Calculated properties

tungsten(IV) sulfide (WS2), S primary knock-on atom (PKA), 2H, 3-fold W-coordinated, 168 atoms at 0 K, r2SCAN+rVV10 cell, knock-on direction ~3° off [11-20], 47° off a bond direction, 0.2 Å miss distance to the S atom 3.2 Å downstream, E_PKA = 24.8 eV, one trajectory; r²SCAN molecular dynamics; recoil atom displacement after 39.26 fs 2.70 Å; recoil atom displacement after 58.48 fs 3.29 Å; recoil atom displacement after 89.48 fs 3.46 Å; recoil atom displacement after 131.27 fs 3.17 Å; recoil atom displacement after 198.7 fs 3.50 Å; recoil atom displacement after 294.83 fs 2.66 Å
tungsten(IV) selenide (WSe2), W primary knock-on atom (PKA), 2H polytype, 6-fold Se-coordinated, 150-atom supercell at 0 K, r2SCAN+rVV10 lattice constants, recoil along [-1 0.5 0.5 0.29], 24° from the nearest bond direction, impact parameter 1.0 Å to the Se atom 2.3 Å ahead, single trajectory at a 35.7 eV recoil; r²SCAN molecular dynamics; recoil atom displacement after 95.71 fs 3.13 Å; recoil atom displacement after 144.13 fs 3.94 Å; recoil atom displacement after 210.34 fs 4.49 Å; recoil atom displacement after 314.38 fs 5.03 Å; recoil atom displacement after 471.88 fs 5.82 Å; recoil atom displacement after 704.38 fs 5.68 Å
disilicon dinitride oxide (Si2N2O), Si primary knock-on atom (PKA), sinoite structure with axes ordered c < b < a, struck atom with 3 N and 1 O neighbours, 200-atom supercell at 0 K, kicked along [0.15 0.22 -1], 48° from pointing at a bonded neighbour, on a path that misses the N atom 3.1 Å ahead by 0.8 Å, one trajectory after a 61.6 eV recoil; r²SCAN molecular dynamics; recoil atom displacement after 3.29 fs 0.66 Å; recoil atom displacement after 4.98 fs 0.98 Å; recoil atom displacement after 7.36 fs 1.40 Å; recoil atom displacement after 11.28 fs 2.00 Å; recoil atom displacement after 16.14 fs 2.33 Å; recoil atom displacement after 24.57 fs 2.53 Å
aluminium antimonide (AlSb) (space group F-43m, cubic), Sb primary knock-on atom (PKA), PKA coordinated by 4 Al, 144-atom supercell, 0 K, recoil direction [-0.2 -1 -0.57], 29° from the direction to a bonded neighbor, impact parameter 1.3 Å with the Al atom 2.3 Å ahead, single trajectory, PKA energy 17.2 eV; r²SCAN molecular dynamics; recoil atom displacement after 7.33 fs 0.38 Å; recoil atom displacement after 11.77 fs 0.60 Å; recoil atom displacement after 16.43 fs 0.82 Å; recoil atom displacement after 24.08 fs 1.15 Å; recoil atom displacement after 35.33 fs 1.57 Å; recoil atom displacement after 50.31 fs 2.07 Å
GaSb (space group F-43m), recoiling Sb atom, bonded to 4 Ga, 144-atom cell at 0 K, kicked along [0.32 -0.48 1], 26° from pointing at a bonded neighbour, on a line that passes 1.2 Å from the Ga atom 2.4 Å ahead, one trajectory after a recoil of 11.9 eV; r²SCAN molecular dynamics; recoil atom displacement after 78.66 fs 1.91 Å; recoil atom displacement after 116.44 fs 2.27 Å; recoil atom displacement after 171.16 fs 2.49 Å; recoil atom displacement after 261.16 fs 2.29 Å; recoil atom displacement after 388.66 fs 1.97 Å; recoil atom displacement after 576.16 fs 1.35 Å